{"formula": "cubic HfN", "sg": "Fm-3m", "case": "interstitial vanadium atom", "xc": "r2SCAN meta-GGA", "Bader charge of V [e]": 0.74, "magnetic moment of V [μB]": 0, "relaxation volume [Å³]": 20.4, "shortest V-N distance [Å]": 1.96, "shortest V-Hf distance [Å]": 2.12}
{"formula": "hydroxylated α-cristobalite SiO2(101) (single silanols, 4.9 OH/nm²)", "case": "V atom (in Cl2HOV; bonded to O and 2 Cl, and to 2 O of the surface) of the adsorbed product of the step O-VCl3* + H2O + H2O → O-VCl2(OH)* + HCl + H2O (earlier: VCl4 binds at O-H and loses Cl as HCl), coverage = 0.61/nm2", "xc": "r2SCAN on r2SCAN+rVV10 geometries", "remark": "the product may have lower forms; less sure, as electrons probably drifted into a level that the hole pulls down", "Bader charge of V (with the core hole, counting its charge) [e]": 1.78, "local spin moment of V (with the core hole) [μB]": 1.32, "adsorbate's gain of Bader electrons with the core hole (which overstates the charge transfer)": 0.48}
{"formula": "hexagonal WC", "sg": "P-6m2", "case": "interstitial vanadium diffusion", "xc": "r2SCAN meta-GGA", "Bader charge of V (at the transition state) [e]": 0.72, "magnetic moment of V (at the transition state) [μB]": 0, "relaxation volume (at the transition state) [Å³]": 14.9, "shortest V-C distance (at the transition state) [Å]": 2.14, "shortest V-W distance (at the transition state) [Å]": 2.17}